Calculated properties

tetragonal Ta₂VC₃ (I4/mmm, tetragonal), (110) surface, 8.7 Å thick
functional: DFT-PBEsol
work function: 3.83 eV

TiNiGeSi (Pmn21), (100) surface, 7.7 Å film
functional: DFT-PBE
work function: 4.31 eV

orthorhombic CrGeTe₂ (Pnnm, orthorhombic), (001) surface, 6.1 Å thick
functional: DFT-PBE
work function: 4.51 eV

cobalt metal, (0001)-oriented slab, around 12 angstroms thick, outermost cobalt swapped out for palladium
functional: DFT-PBE
work function: 4.98 eV

C49 TiSi2 (Cmcm), (001) surface, 7.1 Å film
functional: r²SCAN+rVV10
work function: 4.58 eV
experiment: TiSi2 (Fddd): work function 3.95 eV

monoclinic NbSn₂S₄Se₂ (Cm, monoclinic), 2D slab, layer number N = 1
functional: DFT-r2SCAN
remark: doubtful
work function: 5.64 eV

cubic Ti₂MoAl (Fm-3m, cubic), (110) surface, 8.9 Å thick
functional: DFT (LDA)
work function: 4.65 eV

cubic VFe (Pm-3m, cubic), (110) surface, 16.1 Å thick
functional: DFT-PBEsol
work function: 4.56 eV

cubic AlFe₂Si (Fm-3m, cubic), (110) surface, 5.9 Å thick
functional: DFT (LDA)
remark: doubtful
work function: 5.05 eV

tetragonal RuAl₂ (I4/mmm, tetragonal), (110) surface, 8.8 Å thick
functional: WC
work function: 4.52 eV

rhombohedral GaAlAsBi (R3m, rhombohedral), (11-20) surface, 6.5 Å thick
functional: PBE+D3(BJ)
work function: 4.56 eV

tetragonal Co₂Sb (P4/nmm, tetragonal), (100) surface, 3.7 Å thick
functional: DFT-PBEsol
work function: 4.45 eV